Simulation summary

r2SCAN-L gives W substituting for Ru in Ru2Al3 in I4/mmm (1 in 10) a density of states within about 0.4 eV of the Fermi level of 0.308 states/eV per atom. r2SCAN+rVV10 gives the point defect Vac_Mo⁰ in MoVSe4 in Pmma (cell size N_atoms = 24) a density of states within about 0.4 eV of the Fermi level of 0.398 states/eV per atom, a spin polarisation near the Fermi level of -13.99 %, a net spin moment of the cell of 1.688 μB and a largest spin moment on one atom of 0.996 μB. optB88-vdW predicts that Nb7Mo5 in Cmmm has a density of states within about 0.4 eV of the Fermi level of 0.829 states/eV per atom. DFT (PBEsol) gives the point defect Co_Pd in Ti6PdIn in Pm-3 (on 1 of 4 sublattice sites) a density of states within about 0.4 eV of the Fermi level of 1.300 states/eV per atom. DFT (PBEsol) gives the point defect V_Rb⁰ in RbFe2Te3 in Cmcm (cell size N_atoms = 24) a density of states within about 0.4 eV of the Fermi level of 0.690 states/eV per atom, a net spin moment of the cell of 0.001 μB and a largest spin moment on one atom of 2.240 μB. r2SCAN+D3(BJ)-ATM predicts that the point defect Ru_Al⁰ in ZrRuAl in Cmcm (cell size N_atoms = 36) has a density of states within about 0.4 eV of the Fermi level of 0.596 states/eV per atom. DFT (PBEsol) predicts that the point defect Ta_Cu in Cu in Fm-3m (on 1 of 27 sublattice sites) has a density of states within about 0.4 eV of the Fermi level of 0.440 states/eV per atom. DFT (r2SCAN) predicts that Hf4NbC2N3 in Cm has a density of states within about 0.4 eV of the Fermi level of 0.267 states/eV per atom. optB88-vdW gives D0c Pt3Al a density of states within about 0.4 eV of the Fermi level of 0.503 states/eV per atom. r2SCAN+rVV10 gives a neutral Ta-on-Cr antisite in Ta3Cr in P4/mmm (32-atom cell) a density of states within about 0.4 eV of the Fermi level of 1.104 states/eV per atom. rev-vdW-DF2 predicts that Ta substituting for Nb in NbVSb4 in Cm (1 in 6) has a density of states within about 0.4 eV of the Fermi level of 0.374 states/eV per atom. r2SCAN+D3(BJ) gives the point defect Al_Mg⁰ (next to 12 Mg) in Mg14CuAl in P-6m2 (cell size N_atoms = 48) a density of states within about 0.4 eV of the Fermi level of 0.330 states/eV per atom. DFT (PBEsol) gives Hf3Ti2W in Cmmm a density of states within about 0.4 eV of the Fermi level of 1.531 states/eV per atom. DFT (PBEsol) gives the point defect V_Ti⁰ in Ti2Pt9Zn in P4/mmm (cell size N_atoms = 24) a density of states within about 0.4 eV of the Fermi level of 0.687 states/eV per atom. DFT (PBEsol) gives the point defect Y_U in NaCl-type UAs (on 1 of 16 sublattice sites) a density of states within about 0.4 eV of the Fermi level of 2.722 states/eV per atom, a spin polarisation near the Fermi level of 71.72 %, a net spin moment of the cell of 33.77 μB and a largest spin moment on one atom of 1.893 μB. DFT (PBEsol) gives the point defect V_Sn⁰ (site 1 of 2) in Fe3Sn4 in C2/m (cell size N_atoms = 28) a density of states within about 0.4 eV of the Fermi level of 0.794 states/eV per atom, a spin polarisation near the Fermi level of 1.43 %, a net spin moment of the cell of 0.230 μB and a largest spin moment on one atom of 2.251 μB. hybrid DFT (HSE06) predicts that a neutral S vacancy (site 2 of 6) in NbSnPtS6 in P3m1 (36-atom cell) has a density of states within about 0.4 eV of the Fermi level of 0.191 states/eV per atom. hybrid DFT (HSE06) gives Nb4Mo5 in P-3m1 a density of states within about 0.4 eV of the Fermi level of 0.472 states/eV per atom. DFT (PBEsol) predicts that the point defect Pd_Pt in RuPtNi2 in P4/mmm (on 1 of 8 sublattice sites) has a density of states within about 0.4 eV of the Fermi level of 1.293 states/eV per atom. DFT (r2SCAN) predicts that the point defect V_Pt⁰ (site 1 of 3) in Sr2Pt4Ga3Sb in P-4m2 (cell size N_atoms = 30) has a density of states within about 0.4 eV of the Fermi level of 0.371 states/eV per atom. DFT (PBEsol) gives Mn3Co4Si in I4/mmm a density of states within about 0.4 eV of the Fermi level of 0.588 states/eV per atom, a spin polarisation near the Fermi level of 79.08 % and a largest spin moment on one atom of 2.821 μB. DFT (r2SCAN) gives Ni12CrGe5 in P-62m (far pair) a density of states within about 0.4 eV of the Fermi level of 0.659 states/eV per atom, a spin polarisation near the Fermi level of 11.94 %, a net spin moment of the cell of 8.516 μB, a largest spin moment on one atom of 3.041 μB and an interaction energy of the pair (negative for attraction) of 0.119 eV. DFT (r2SCAN) gives La2Co2GeSi in P4mm a density of states within about 0.4 eV of the Fermi level of 0.669 states/eV per atom, a spin polarisation near the Fermi level of 4.77 % and a largest spin moment on one atom of 0.736 μB. MS-B86bl gives a neutral Mg vacancy (next to 10 Ga and 2 Mg) in Mg3Ga13 in Amm2 (32-atom cell) (remark: doubtful) a density of states within about 0.4 eV of the Fermi level of 0.400 states/eV per atom.